Simulation summary

We ran transition-state theory on optB88-vdW//r²SCAN+rVV10 (no better than guessing on published processes) on the initial uptake of tetrakis(tert-butoxo)hafnium after the inhibitor pyridine (100 Pa; a full layer wherever it stays) on bare Cu(111) vs. amorphous Si3N4, NH2 and NH densities 4.3 and 4.3 nm⁻² (precursor at 10 Pa) (remark: r2SCAN+rVV10 missed its lab check on sticking probabilities; first steps on ideal surfaces, not a film's selectivity; one patch of a glass that a learned potential made; the limits are for a further step that takes 1 s or no time; the slab has a lower form; this approach missed its lab check on selectivity; uptake on Cu(111) is rough) and found that its lower limit of log10 of the uptake-rate ratio Cu(111)/Si3N4 at 250 °C is -3.7, its lower limit of log10 of the uptake-rate ratio Cu(111)/Si3N4 at 350 °C is -4.7, its upper limit of the log10 uptake-rate ratio Cu(111)/Si3N4 at 250 °C is -0.7 and its upper limit of the log10 uptake-rate ratio Cu(111)/Si3N4 at 350 °C is -0.3.